Simulation summary

[hybrid DFT (HSE06)] powellite (CaMoO4), at 2 GPa: unit cell dimension a = 5.210 Å, unit cell dimension c = 11.35 Å, calculated density = 4.313 g/cm³, average nearest-neighbor distance = 1.876 Å, minimum first-shell coordination distance d_min of O = 1.763 Å, longest center-to-vertex distance in the O coordination polyhedron = 1.763 Å [lab value: CaMoO4 (scheelite, I41/a) at ambient pressure: a = 5.226, c = 11.43 Å (298 K, X-ray diffraction); CaMoO4 (tetragonal, I41/a) at ambient pressure: density = 4.255 g/cm³ (X-ray density)]
[DFT (r2SCAN)] Fe3CoPd2Ni6 [No. 99], biaxial ε∥ = +0.5%, (110) plane: unit cell dimension a = 3.631 Å, unit cell dimension c = 10.72 Å, calculated density = 9.297 g/cm³, average nearest-neighbor distance = 2.498 Å, minimum first-shell coordination distance d_min of Pd = 2.557 Å, longest center-to-vertex distance in the Pd coordination polyhedron = 2.682 Å
[DFT (r2SCAN)] high-temperature V3O5 [No. 15]: unit cell dimension a = 10.05 Å, b lattice parameter = 4.981 Å, unit cell dimension c = 7.015 Å, calculated density = 4.758 g/cm³, average nearest-neighbor distance = 1.904 Å, lattice angle β of the conventional cell = 112.2 deg [lab value: V3O5 (P2/c): density = 4.73 g/cm³]
[DFT (PBEsol)] HgAsP [No. 5], -2.4% uniaxial strain parallel to [010]: unit cell dimension a = 6.952 Å, b lattice parameter = 5.402 Å, unit cell dimension c = 6.955 Å, calculated density = 8.044 g/cm³, average nearest-neighbor distance = 2.455 Å, minimum first-shell coordination distance d_min of Hg = 2.720 Å